compound & space group & case & theory & result \\
\hline
Hf3CuGa3 & C2/m & - & PBEsol & average DOS within approximately ±0.4 eV of the Fermi level 0.567 states/eV per atom; Hill-averaged shear modulus GH 74.20 GPa; Hill Young's modulus EH 188.8 GPa; Hill-averaged Poisson ratio 0.272 \\
cubic LuNi₄Cd & F4̄3m & neutral vacant nickel site (VNi), 24-atom cell & MGGAC & average DOS within approximately ±0.4 eV of the Fermi level 0.807 states/eV per atom \\
monoclinic MnFe₅Co₆ & C2/m & platinum incorporated on the cobalt sublattice (PtCo) (next to 6 Fe and 2 Mn), 1 in 12 & HSEsol & average DOS within approximately ±0.4 eV of the Fermi level 0.141 states/eV per atom; spin polarisation in the vicinity of the Fermi level 68.97 %; total spin magnetic moment of the cell 58.89 Bohr magnetons; largest single-site spin moment (m_max) 3.696 Bohr magnetons \\
orthorhombic Hf₂V₂C₃N & Pmmm & neutral hydrogen interstitial defect (Hᵢ), 32-atom cell & r2SCAN & average DOS within approximately ±0.4 eV of the Fermi level 0.468 states/eV per atom \\
Mo4GaGeC2 & P-6m2 & Sb substituting for Ge, 1 in 4 & HSE06 & average DOS within approximately ±0.4 eV of the Fermi level 0.441 states/eV per atom \\
rhombohedral Ta₇Cu₆ & R3̄m & - & PBEsol & average DOS within approximately ±0.4 eV of the Fermi level 0.769 states/eV per atom \\
cubic Hf₄Co₇Si₆ & Im3̄m & gold incorporated on the cobalt sublattice (AuCo) (6-fold site), 1 in 14 & r2SCAN & average DOS within approximately ±0.4 eV of the Fermi level 0.552 states/eV per atom \\
tetragonal BaLa₄FeCu₄O₁₃ & P4/m & - & HSE06 & average DOS within approximately ±0.4 eV of the Fermi level 0.101 states/eV per atom; spin polarisation in the vicinity of the Fermi level -0.73 %; largest single-site spin moment (m_max) 4.063 Bohr magnetons \\
tetragonal dihafnium silicide & I4/mcm & yttrium incorporated on the hafnium sublattice (YHf), 1 in 16 & r2SCAN & average DOS within approximately ±0.4 eV of the Fermi level 0.476 states/eV per atom \\
HfNiAuAl & P-3m1 & neutral Al vacancy (next to 6 Ni), 32-atom cell & MS-PBEl & average DOS within approximately ±0.4 eV of the Fermi level 0.476 states/eV per atom \\
LaYZnAl & F-43m & Zr substituting for La, 1 in 8 & PBEsol & average DOS within approximately ±0.4 eV of the Fermi level 0.751 states/eV per atom \\
α-TiCr₂ & - & lutetium incorporated on the titanium sublattice (LuTi), 1 in 8 & PBEsol & average DOS within approximately ±0.4 eV of the Fermi level 0.757 states/eV per atom \\
orthorhombic NiPS & Pca2₁ & - & HSE12s & average DOS within approximately ±0.4 eV of the Fermi level 0.462 states/eV per atom \\
tetragonal Sr₂Pt₃NiAl₄ & P4̄m2 & neutral vacant aluminum site (VAl) (site 2 of 3), 30-atom cell & r2SCAN & average DOS within approximately ±0.4 eV of the Fermi level 0.475 states/eV per atom \\
hexagonal MgAu₆Ag & P6̄m2 & lithium incorporated on the gold sublattice (LiAu) (site 2 of 2), 1 in 18 & sX-LDA & average DOS within approximately ±0.4 eV of the Fermi level 0.221 states/eV per atom \\
trigonal Ti₆NO & P3̄1c & neutral vacant oxygen site (VO), 64-atom cell & LDA & average DOS within approximately ±0.4 eV of the Fermi level 0.780 states/eV per atom \\